Calculated properties

Task: estimate the RPBE//rev-vdW-DF2 result for the reaction Hf(CH3O)(MeCp)2(CH3)(g) + SiHCl3(g) → HfSi(s) + 2 cyclo[C(CH2)CHCHCHCH](g) + CO(g) + H2(g) + CH4(g) + 3 HCl(g) (remark: this method missed its lab check, putting depositions too far uphill).
Answer: electronic reaction energy 6.48 eV, reaction free energy with each gas at 1 bar (200 °C) 1.88 eV, reaction free energy with each gas at 1 bar (300 °C) 1.05 eV and reaction free energy with each gas at 1 bar (400 °C) 0.23 eV